r2SCAN+rVV10 predicts that the reaction Si-H + HBr → Si-Br + H2 of one molecule with one Si-H bond in hydrogenated amorphous silicon carbonitride (a-SiCN:H, 39 at.% H, Si36N22C28H54 cell) (one representative 1.47 Å bond, attacked Si coordinated by 1 H and 3 N, leaving H by 1 Si) (remark: barely checked against measurements; the glass is a bond-switching model; probably about 0.2 eV too low, to judge by coupled cluster on molecules) has an energy of the activated complex relative to the free gas and the bare glass of 0.90 eV and an activation energy Ea from the lowest-energy pre-reaction state at the bond of 1.43 eV.
rev-vdW-DF2//r2SCAN+rVV10 gives the reaction O-H* + MoOF4 → O-MoOF3* + HF at a full inhibitor layer of bis(dimethylamino)dimethylsilane (bound by SiMe2(NMe2)2 + H* → SiC4H12N* + C2H7N; 2.1 per nm²), less one molecule per cell, on OH-terminated amorphous SiO2 (4.1 OH nm⁻²) (slab cell with a surface area of 1.45 nm²) (remark: not checked against measurements; one patch of a glass that a learned potential made; the reference layer relaxed to a lower form; the slab has a lower form) a transition-state energy relative to the separated reactants of 0.15 eV, an ETS(inhibited) − ETS(uninhibited), each at its best site of 0.59 eV, an energy of the adsorbed products relative to the separated reactants of -0.11 eV and a reaction energy including product desorption, relative to the separated reactants of 0.34 eV.
r2SCAN+rVV10 predicts that the reaction Si-N + HF → Si-F + H-N of one molecule with one Si-N bond in hydrogenated amorphous silicon carbonitride (SiCN:H) with 21% H (modelled as Si46N32C26H28) (lowest found in a search over such bonds) (remark: barely checked against measurements; the glass is a bond-switching model; this glass's gap and easiest reactions may be those of defects; probably about 0.2 eV too low, to judge by coupled cluster on molecules) has an energy of the activated complex relative to the free gas and the bare glass of -0.27 eV.
HSE06-D3(BJ)//r2SCAN+rVV10 predicts that the reaction [C2H5S]* + Hf(NMe2)4 → NMe2* + [C2H5S]Hf(NMe2)3 (Hf(NMe2)4 = tetrakis(dimethylamido)hafnium) at a full inhibitor layer of ethanethiol (bound by EtSH + OH* → C2H5S* + H2O; 3.3 per nm²), less one molecule per cell, on amorphous HfO2 with 6.7 OH per nm² (1.19 nm² cell) (remark: not checked against measurements; an unconfirmed saddle; one patch of a glass that a learned potential made) has a transition-state energy relative to the separated reactants of -0.71 eV and a reaction barrier from the adsorbed state of 0.75 eV.
optB88-vdW//r2SCAN+rVV10 gives the reaction C5HF6O2* + H2 → Hhfac + H* at a full inhibitor layer of hexafluoroacetylacetone (enol) (bound by Hhfac → C5HO2F6* + ½ H2; 2.7 per nm²) on bare (111) face of copper (slab cell with a surface area of 1.48 nm²) (remark: r2SCAN+rVV10 missed its lab check on layers' densities and losses; a lower path may exist) a transition-state energy relative to the separated reactants of 0.62 eV and a max ΔE‡ from a minimum on the path of 0.44 eV.
HSE06-D3(BJ)//r2SCAN+rVV10 predicts that the reaction O-H* + Hf(NMe2)4 → O-Hf(NMe2)3* + HNMe2 (Hf(NMe2)4 = tetrakis(dimethylamido)hafnium) at a full inhibitor layer of acetic acid (bound by AcOH + OH* → C2H3O2* + H2O; 3.9 per nm²), less one molecule per cell, on OH-terminated amorphous Ta2O5 (4.7 OH nm⁻²) (slab cell with a surface area of 1.27 nm²) (remark: not checked against measurements; from a constrained structure, not a true saddle; one patch of a glass that a learned potential made; the slab has a lower form) has a transition-state energy relative to the separated reactants of -1.62 eV.
PBE0-D3(BJ) on r2SCAN+rVV10 geometries predicts that the reaction Si-O + H2 → Si-H + H-O of one molecule with one Si-O bond in phosphosilicate glass (PSG) with P:Si = 1:8 (Si32P4O74 model) (one site chosen for a low-lying TS, d(Si–O) = 1.63 Å, ∠Si–O–Si = 132°, 4 O on the attacked Si, 2 Si on the leaving O) (remark: barely checked against measurements; the glass is a bond-switching model; probably about 0.2 eV too low, to judge by coupled cluster on molecules) has an energy of the activated complex relative to the free gas and the bare glass of 2.09 eV and an activation energy Ea from the lowest-energy pre-reaction state at the bond of 2.24 eV.
r2SCAN+rVV10 predicts that the reaction Si(nPr)Cl3 → Si(nPr)Cl2* + Cl* (Si(nPr)Cl3 = trichloro(propyl)silane) on amorphous Al2O3 with 7.2 OH per nm² (1.11 nm² cell) (remark: this method missed its lab check on barriers; one patch of a glass that a learned potential made; the slab has a lower form) has a transition-state energy relative to the separated reactants of -0.04 eV.
r2SCAN+rVV10 predicts that the reaction Mo(cht)(CO)3 → C10H7MoO3* + H* (by C-H scission; Mo(cht)(CO)3 = tricarbonyl(cycloheptatriene)molybdenum) at a full inhibitor layer of aniline (bound by aniline → C6H6N* + ½ H2; 2.0 per nm²) on bare (110) face of tungsten (slab cell with a surface area of 1.48 nm²) (remark: not checked against measurements) has a transition-state energy relative to the separated reactants of -1.03 eV, a reaction barrier from the adsorbed state of 0.17 eV, an ETS(inhibited) − ETS(uninhibited), each at its best site of 5.08 eV and an energy of the adsorbed products relative to the separated reactants of -1.73 eV.
ωB97M-V//r2SCAN+rVV10 gives the reaction [C4H11O3P]* + Ru(tmm)(CO)3 → [C4H11O3P]Ru(tmm)(CO)2* + CO (Ru(tmm)(CO)3 = tricarbonyl(trimethylenemethane)ruthenium) at a full inhibitor layer of butylphosphonic acid (bound by BuPO3H2 + OH* → PC4H10O3* + H2O; 3.4 per nm²) on OH-terminated amorphous TiO2 (4.1 OH nm⁻²) (slab cell with a surface area of 1.46 nm²) (remark: not checked against measurements; an unconfirmed saddle; one patch of a glass that a learned potential made) a transition-state energy relative to the separated reactants of 0.85 eV and a reaction barrier from the adsorbed state of 1.65 eV.
r2SCAN+rVV10 gives the reaction [C2H4S2]H* + MoO2Cl2 → [C2H4S2]MoO2Cl* + HCl at a full inhibitor layer of 1,2-ethanedithiol (bound by ethanedithiol + NH2* → C2H5S2* + NH3; 3.4 per nm²), less one molecule per cell, on amorphous Si3N4, surface groups: 4.3 NH2/nm² + 4.3 NH/nm² (slab cell with a surface area of 1.16 nm²) (remark: not checked against measurements; its edge-sharing tetrahedra may be unusually reactive; one patch of a glass that a learned potential made; the reference layer relaxed to a lower form; the slab has a lower form) a transition-state energy relative to the separated reactants of 0.09 eV, a reaction barrier from the adsorbed state of 0.92 eV, an energy of the adsorbed products relative to the separated reactants of -0.19 eV and a reaction energy including product desorption, relative to the separated reactants of 0.04 eV.
rev-vdW-DF2//r2SCAN+rVV10 predicts that the reaction [C5H14NSi]* + Ta(NtBu)(NMe2)3 → NMe2* + [C5H14NSi]Ta(NtBu)(NMe2)2* (Ta(NtBu)(NMe2)3 = (tert-butylimido)tris(dimethylamido)tantalum) at a full inhibitor layer of (dimethylamino)trimethylsilane (bound by SiMe3(NMe2) → SiC5H14N* + ½ H2; 1.9 per nm²) on bare (0001) face of ruthenium (slab cell with a surface area of 1.57 nm²) (remark: not checked against measurements; from a constrained structure, not a true saddle) has a transition-state energy relative to the separated reactants of 2.66 eV and a reaction barrier from the adsorbed state of 2.83 eV.
r2SCAN+rVV10 gives the reaction O-H* + Mo(NMe2)4 → O-Mo(NMe2)3* + HNMe2 (Mo(NMe2)4 = tetrakis(dimethylamido)molybdenum) on TiN(111) ending in a complete oxygen layer at the would-be nitrogen sites, with every third O atom bonded to H (slab cell with a surface area of 0.93 nm²) (remark: this method missed its lab check on barriers; from a constrained structure, not a true saddle) a transition-state energy relative to the separated reactants of -1.08 eV.
rev-vdW-DF2//r2SCAN+rVV10 gives the reaction Mo(NtBu)2(NMe2)2 → Mo(NtBu)2(NMe2)* + NMe2* (Mo(NtBu)2(NMe2)2 = bis(tert-butylimido)bis(dimethylamido)molybdenum) at a full inhibitor layer of acetylacetone (enol) (bound by Hacac → C5H7O2* + ½ H2; 3.3 per nm²), less one molecule per cell, on bare Mo(110) (1.54 nm² cell) (remark: not checked against measurements) a transition-state energy relative to the separated reactants of 1.11 eV, a reaction barrier from the adsorbed state of 1.90 eV and an ETS(inhibited) − ETS(uninhibited), each at its best site of 5.13 eV.
r2SCAN+rVV10 gives the reaction Si-O + H2 → Si-H + H-O of one molecule with one Si-O bond in HfSiO4 glass (at one 1.62 Å bond between the attacked Si (bonded to 4 O) and the leaving O (bonded to 1 Si and 2 Hf, at 98° and 155° to the bond), selected for its low transition state) (remark: barely checked against measurements; a learned potential made the glass; other bonds change too; probably about 0.2 eV too low, to judge by coupled cluster on molecules; the search is unsure in glasses with a metal; the attacked bond doesn't fully break) an energy of the activated complex relative to the free gas and the bare glass of 1.46 eV and an activation energy Ea from the lowest-energy pre-reaction state at the bond of 1.27 eV.
rev-vdW-DF2 on r2SCAN+rVV10 geometries predicts that the reaction Mg-O + H2O → Mg-OH + H-O of one molecule with one Mg-O bond in MgSiO3 glass (site-averaged over 2 representative bonds) (remark: barely checked against measurements; a learned potential made the glass; probably about 0.2 eV too low, to judge by coupled cluster on molecules; the search is unsure in glasses with a metal; many such bonds gave no path; the molecule may have easier ways to react; at some sites the attacked bond doesn't fully break; at some sites the product is barely a minimum) has an energy of the activated complex relative to the free gas and the bare glass of 0.75 eV.
r2SCAN+rVV10 gives the reaction Si-C + H2 → Si-H + H-C of one molecule with one Si-C bond in a-SiBCN (8 at.% H, Si28B24N54C8H10 supercell) (at one 1.77 Å bond picked for a low transition state and for a low product, with the attacked Si bonded to 2 N and 1 C, and the leaving C to 1 B and 2 Si at angles of 110° and 117° to the bond) (remark: barely checked against measurements; the glass is a bond-switching model; other bonds change too; this glass's gap and easiest reactions may be those of defects; probably about 0.2 eV too low, to judge by coupled cluster on molecules; the attacked bond doesn't fully break) an energy of the activated complex relative to the free gas and the bare glass of 0.81 eV and an activation energy Ea from the lowest-energy pre-reaction state at the bond of 0.95 eV.
PBE0-D3(BJ) on r2SCAN+rVV10 geometries predicts that the reaction Si-H + NH3 → Si-NH2 + H2 of one molecule with one Si-H bond in hydrogenated amorphous silicon-carbon alloy (a-SiC:H) with 42 at.% H (model composition Si40C44H60) (at one 1.48 Å bond picked as typical, with the attacked Si bonded to 1 H, 1 C and 2 Si, and the leaving H to 1 Si) (remark: barely checked against measurements; the glass is a bond-switching model; probably about 0.2 eV too low, to judge by coupled cluster on molecules; a higher saddle may lie on the way) has an energy of the activated complex relative to the free gas and the bare glass of 2.12 eV and an activation energy Ea from the lowest-energy pre-reaction state at the bond of 2.36 eV.